Q: What does r2SCAN give for NiMg₂LaCa (space group No. 123)?
A: The stiffness coefficient c11 is 76.0 GPa, the stiffness coefficient c12 is 12.4 GPa, the stiffness coefficient c13 is 19.9 GPa, the stiffness coefficient c33 is 113 GPa, the stiffness coefficient c44 is 21.2 GPa and the stiffness coefficient c66 is 12.9 GPa.

Task: estimate the r2SCAN+rVV10 result for C₃H₁₀Cl₂N₂O₄ (space group No. 2).
Answer: stiffness coefficient c11 23.6 GPa, stiffness coefficient c12 17.6 GPa, stiffness coefficient c13 11.9 GPa, stiffness coefficient c22 31.9 GPa, stiffness coefficient c23 6.3 GPa and stiffness coefficient c33 30.0 GPa

Q: What does r2SCAN give for CaZnSi3O8 (space group P-1)?
A: The stiffness coefficient c11 is 167 GPa, the stiffness coefficient c12 is 53.2 GPa, the stiffness coefficient c13 is 49.2 GPa, the stiffness coefficient c22 is 116 GPa, the stiffness coefficient c23 is 50.4 GPa and the stiffness coefficient c33 is 198 GPa.

Q: What does r2SCAN give for HZO (space group No. 65)?
A: The stiffness coefficient c44 is 101 GPa, the stiffness coefficient c55 is 107 GPa and the stiffness coefficient c66 is 40.1 GPa.

Task: estimate the r2SCAN+rVV10 result for SrAs₂O₄ (space group No. 5) (remark: elastically unstable).
Answer: stiffness coefficient c46 -0.7 GPa

Q: What does r2SCAN+U give for V₃Mg₄CaO₁₂ (space group No. 9)?
A: The stiffness coefficient c44 is 66.9 GPa, the stiffness coefficient c55 is 65.8 GPa, the stiffness coefficient c66 is 53.4 GPa, the stiffness coefficient c15 is -1.3 GPa, the stiffness coefficient c25 is -1.3 GPa and the stiffness coefficient c35 is -2.9 GPa.

Q: What does r2SCAN give for SnGe₂O₆ (space group No. 15)?
A: The stiffness coefficient c46 is -2.7 GPa.

Q: What does r2SCAN give for Ta3Nb2Ir (space group Cmmm)?
A: The stiffness coefficient c11 is 348 GPa, the stiffness coefficient c12 is 180 GPa, the stiffness coefficient c13 is 159 GPa, the stiffness coefficient c22 is 346 GPa, the stiffness coefficient c23 is 158 GPa and the stiffness coefficient c33 is 341 GPa.

Task: estimate the r2SCAN+rVV10 result for InMg₂Sb₂ (space group No. 164).
Answer: stiffness coefficient c11 58.5 GPa, stiffness coefficient c12 49.6 GPa, stiffness coefficient c13 23.8 GPa, stiffness coefficient c33 70.4 GPa, stiffness coefficient c44 20.9 GPa and stiffness coefficient c14 -4.3 GPa

Task: estimate the r2SCAN+rVV10 result for Cs₂Ge₂S₅ (space group No. 15).
Answer: stiffness coefficient c11 26.1 GPa, stiffness coefficient c12 11.7 GPa, stiffness coefficient c13 11.4 GPa, stiffness coefficient c22 25.5 GPa, stiffness coefficient c23 11.9 GPa and stiffness coefficient c33 25.5 GPa

Task: estimate the r2SCAN result for ZrSc₂YS₄ (space group No. 10).
Answer: stiffness coefficient c44 91.0 GPa, stiffness coefficient c55 89.6 GPa, stiffness coefficient c66 59.7 GPa, stiffness coefficient c15 -41.0 GPa, stiffness coefficient c25 40.8 GPa and stiffness coefficient c35 0.5 GPa

Task: estimate the r2SCAN result for In₄AuY₅ (space group No. 123).
Answer: stiffness coefficient c11 87.6 GPa, stiffness coefficient c12 50.4 GPa, stiffness coefficient c13 59.7 GPa, stiffness coefficient c33 82.3 GPa, stiffness coefficient c44 45.6 GPa and stiffness coefficient c66 42.7 GPa

Task: estimate the r2SCAN result for GaCaLiN₂ (space group No. 14).
Answer: stiffness coefficient c46 16.6 GPa

Q: What does r2SCAN give for PdNiSc (space group No. 12)?
A: The stiffness coefficient c44 is 53.9 GPa, the stiffness coefficient c55 is 38.2 GPa, the stiffness coefficient c66 is 65.0 GPa, the stiffness coefficient c15 is 32.9 GPa, the stiffness coefficient c25 is -13.0 GPa and the stiffness coefficient c35 is -20.0 GPa.

Task: estimate the r2SCAN result for CsLi7(P2O7)2 (space group P-1).
Answer: stiffness coefficient c44 33.4 GPa, stiffness coefficient c55 33.4 GPa, stiffness coefficient c66 31.5 GPa, stiffness coefficient c14 1.9 GPa, stiffness coefficient c15 -13.7 GPa and stiffness coefficient c16 5.4 GPa

Task: estimate the r2SCAN result for β-tantalum oxynitride.
Answer: stiffness coefficient c46 -3.1 GPa